formula; symmetry; functional; direct absorption edge (α = 1 μm⁻¹) [eV]; computed absorption threshold measured from the band-gap energy [eV]; direct absorption edge (α = 10 μm⁻¹) [eV]; direct absorption coefficient at 589 nm [per μm]; maximum theoretical PV efficiency for a 0.5-micrometer-thick absorber (direct absorption only) [%]
H1 K1 P2 S6; C2/c, no. 15; r2SCAN+rVV10 shifted to the HSE06 gap; 3.58; 0.34; 4.00; 0.00; 1.0
ZnSbO2Br; P21/m; r2SCAN+rVV10 shifted to the HSE06 gap; 4.24; 0.69; 4.29; 0.00; 0.0